DFT results

HSE06 run on Bi2ScSbSe2Te4, free-standing 2D crystal, biaxial strain ε_∥ = +6% (remark: doubtful) finished: electron affinity = 5.01 eV
PBEsol run on orthorhombic manganese monotelluride (No. 63), uniaxial strain ε = -3% along [010] finished: a-axis lattice constant = 3.936 angstrom, length of lattice vector b = 7.166 angstrom, length of lattice vector c = 5.875 angstrom, crystallographic density D_x = 7.317 g/cc, average nearest-neighbour interatomic distance = 2.738 angstrom, minimum distance from Mn to its nearest neighbors = 2.738 angstrom; vs experimental value: unstrained MnTe (α, NiAs type, P63/mmc): density = 6.062 g/cm³ (298 K, X-ray unit cell volume)
PBEsol run on hexagonal YFe5 (No. 191) finished: total magnetic moment per atom = 1.53 μB per atom
PBE+U run on KFeHf2O6 (Amm2) (remark: doubtful) finished: average electron effective mass = 6.19 m0